First-principles data

When (cyclopentadienyl)tris(dimethylamido)hafnium adsorbed on a full inhibitor layer of N,N-dimethylaniline (bound by PhNMe2 → C8H10N* + ½ H2; 1.9 per nm²), less one molecule per cell, on bare Ru(0001) (1.57 nm² cell) is calculated with r²SCAN+rVV10, the shortest distance from the molecule's H to the surface's Ru is 2.44 Å, the height of the precursor's Hf above the undisturbed layer's top heavy atom is 1.5 Å and the net Bader charge of the adsorbed molecule is -0.07 e.